Simulation summary

With r²SCAN+rVV10, we obtain for the reaction O-H* + Ru(cymene)(chd) → O-Ru(chd)(cymene·H)* (Ru(cymene)(chd) = (1,3-cyclohexadiene)(p-cymene)ruthenium) at a full inhibitor layer of acetic acid (bound by AcOH + OH* → C2H3O2* + H2O; 0.7 per nm²) on methylated amorphous SiO₂ with 2.8 Si-CH₃/nm² and 1.4 OH/nm² (model of SiOCH) (1.45 nm² cell) (remark: an unconfirmed saddle; one patch of a glass that a learned potential made; the slab may have a lower form) a Bader partial charge on the reacting O atom in the transition-state structure of -1.42 e, a Bader partial charge on the reacting H atom in the transition-state structure of 0.35 e, a Bader partial charge on the reacting Ru atom in the transition-state structure of 0.76 e and a Bader partial charge on the reacting C atom in the transition-state structure of -0.14 e. With transition-state theory on optB88-vdW//r²SCAN+rVV10 (no better than guessing on published processes), we obtain for the initial uptake of tetrakis(dimethylamido)molybdenum after the inhibitor butanethiol (100 Pa; a layer with a one-molecule gap in each cell wherever it stays) on uncovered TiN(100) compared with amorphous SiO₂ having an OH density of 4.1 nm⁻² (precursor at 10 Pa) (remark: r2SCAN+rVV10 missed its lab check on sticking probabilities; first steps on ideal surfaces, not a film's selectivity; one patch of a glass that a learned potential made; the slab has a lower form; this approach missed its lab check on selectivity; uptake on SiO2 may be too high; uptake on TiN(100) is rough) a base-10 logarithm of the TiN(100)-to-SiO₂ uptake rate ratio at 150 °C of -47.9, a base-10 logarithm of the TiN(100)-to-SiO₂ uptake rate ratio at 250 °C of -40.8 and a base-10 logarithm of the TiN(100)-to-SiO₂ uptake rate ratio at 350 °C of -36.0.